First-principles data

r2SCAN+rVV10 predicts that the band of the Hf-Cl stretch of Cl bonded to Hf (the higher in wavenumber of 2 such; one mode per cell) at the reacting site after the step Ta-O-H* + HfCl4 → Ta-O-HfCl3* + HCl (earlier: TaCl5 binds at O-H and loses Cl as HCl, then H2O replaces the grafted group's Cl with OH, releasing HCl (four times)) on alpha-cristobalite SiO₂ (101) surface carrying 4.9 × 10¹⁴ single silanols/cm² (lateral cell size 1.6 nm²) (remark: such values missed their lab check in r2SCAN+rVV10; the product may have lower forms; less sure, as it couples to atoms that were held) has a harmonic wavenumber of 383 cm⁻¹ and a harmonic frequency of the deuterated isotopologue (D replacing H) of 380 cm⁻¹.